[a collision-limit estimate on ωB97M-V//PBE0-D3(BJ)] gas-phase reaction LaCp3(OH2) → LaCp3 + H2O (remark: not checked against measurements): upper-limit estimate of log10(k∞ / s⁻¹) at T = 200 °C = 9.8, upper-limit estimate of log10(k∞ / s⁻¹) at T = 300 °C = 10.8, upper-limit estimate of log10(k∞ / s⁻¹) at T = 400 °C = 11.5
[a collision-limit estimate on ωB97M-V//PBE0-D3(BJ)] gas-phase reaction [LiH]2 → 2 LiH (remark: not checked against measurements): upper-limit estimate of log10(k∞ / s⁻¹) at T = 200 °C = -4.4, upper-limit estimate of log10(k∞ / s⁻¹) at T = 300 °C = -0.8, upper-limit estimate of log10(k∞ / s⁻¹) at T = 400 °C = 1.7
[a collision-limit estimate on ωB97M(2)//PBE0-D3(BJ)] gas-phase reaction Sn(NH2)2(NMe2)2 → Sn(NH2)(NMe2)2 + NH2 (remark: not checked against measurements): upper-limit estimate of log10(k∞ / s⁻¹) at T = 200 °C = -14.8, upper-limit estimate of log10(k∞ / s⁻¹) at T = 300 °C = -9.0, upper-limit estimate of log10(k∞ / s⁻¹) at T = 400 °C = -4.9
[a collision-limit estimate on ωB97M(2)//PBE0-D3(BJ)] gas-phase reaction Ti(NMe2)3(OSiH3) → Ti(NMe2)2(OSiH3) + NMe2 (remark: not checked against measurements): upper-limit estimate of log10(k∞ / s⁻¹) at T = 200 °C = -16.7, upper-limit estimate of log10(k∞ / s⁻¹) at T = 300 °C = -10.3, upper-limit estimate of log10(k∞ / s⁻¹) at T = 400 °C = -5.7
[a collision-limit estimate on CCSD(T)//PBE0-D3(BJ)] gas-phase reaction LaCp3(SMe2) → LaCp3 + Me2S (remark: not checked against measurements): upper-limit estimate of log10(k∞ / s⁻¹) at T = 200 °C = 10.2, upper-limit estimate of log10(k∞ / s⁻¹) at T = 300 °C = 11.6, upper-limit estimate of log10(k∞ / s⁻¹) at T = 400 °C = 12.5
[a collision-limit estimate on ωB97M-V//PBE0-D3(BJ)] gas-phase reaction GaH2Et → GaH2 + Et (remark: not checked against measurements): upper-limit estimate of log10(k∞ / s⁻¹) at T = 200 °C = -13.8, upper-limit estimate of log10(k∞ / s⁻¹) at T = 300 °C = -8.2, upper-limit estimate of log10(k∞ / s⁻¹) at T = 400 °C = -4.2
[a collision-limit estimate on ωB97M-V//PBE0-D3(BJ)] gas-phase reaction NbHF4 → NbF4 + H (remark: not checked against measurements): upper-limit estimate of log10(k∞ / s⁻¹) at T = 200 °C = -8.3, upper-limit estimate of log10(k∞ / s⁻¹) at T = 300 °C = -3.9, upper-limit estimate of log10(k∞ / s⁻¹) at T = 400 °C = -0.9
[a collision-limit estimate on CCSD(T)//PBE0-D3(BJ)] gas-phase reaction InMe(OH)2 → In(OH)2 + Me (remark: not checked against measurements): upper-limit estimate of log10(k∞ / s⁻¹) at T = 200 °C = -11.4, upper-limit estimate of log10(k∞ / s⁻¹) at T = 300 °C = -6.3, upper-limit estimate of log10(k∞ / s⁻¹) at T = 400 °C = -2.8